According to Boltzmann equation in the hybrid HSE06, tetragonal PdSO4 (space group P4_2/m) has a wave-like tunneling fraction of κL at room temperature from the Boltzmann transport equation with HSE06 of 1.29 %, a max/min LTC anisotropy at room temperature (DFT-HSE06 + BTE) of 1.02, a smallest principal value of the HSE06 BTE lattice thermal conductivity tensor at room temperature of 13.62 W/m·K, a mean fractional phonon linewidth ⟨Γ/ω⟩ at room temperature from HSE06 of 1.1 % and a directionally averaged HSE06 κL at room temperature of 13.78 W/m·K.

According to Boltzmann equation in the hybrid HSE06, rhombohedral ordered CdSe0.25S0.75 (space group R3m) has a wave-like tunneling fraction of κL at room temperature from the Boltzmann transport equation with HSE06 of 2.00 %, a max/min LTC anisotropy at room temperature (DFT-HSE06 + BTE) of 1.09, a smallest principal value of the HSE06 BTE lattice thermal conductivity tensor at room temperature of 9.33 W/m·K, a mean fractional phonon linewidth ⟨Γ/ω⟩ at room temperature from HSE06 of 1.5 % and a HSE06-BTE ⟨κl⟩ at room temperature of 9.90 W/m·K.

At the Boltzmann equation in the hybrid HSE06 level, Ga3AlN4 (space group Pm) shows a wave-like tunneling fraction of κL at room temperature from the Boltzmann transport equation with HSE06 of 0.05 %, a max/min LTC anisotropy at room temperature (DFT-HSE06 + BTE) of 1.30, a smallest principal value of the HSE06 BTE lattice thermal conductivity tensor at room temperature of 128.69 W/m·K, a mean frequency-normalised phonon linewidth at room temperature from HSE06 Boltzmann transport of 0.30 %, a HSE06-BTE ⟨κl⟩ at room temperature of 143.63 W/m·K and a HSE06 mean lattice thermal conductivity κ_lat at room temperature including boundary scattering in 50 nm grains of 23.5 W/m·K.

According to Boltzmann equation in the hybrid HSE06, cubic Ca3SbN (space group Pm-3m) has a wave-like tunneling fraction of κL at room temperature from the Boltzmann transport equation with HSE06 of 4.67 %, a max/min LTC anisotropy at room temperature (DFT-HSE06 + BTE) of 1.00, a smallest principal value of the HSE06 BTE lattice thermal conductivity tensor at room temperature of 6.85 W/m·K, a mean frequency-normalised phonon linewidth at room temperature from HSE06 Boltzmann transport of 1.66 %, a HSE06-BTE ⟨κl⟩ at room temperature of 6.85 W/m·K and a HSE06 mean lattice thermal conductivity κ_lat at room temperature including boundary scattering in 50 nm grains of 4.4 W/m·K.